Computed values

Calculations on a sheet of Sn4PtS9Se in Cm (1 layer) with rVV10 yield a cleavage energy of 0.36 J/m2.